{"formula": "ordered W0.5Mo0.5O2", "sg": "#187", "case": "-1% strain applied along the [1-100] axis", "xc": "GW (G0W0@PBEsol)", "computed smallest valence-to-conduction band gap at the same k-point [eV]": 2.039}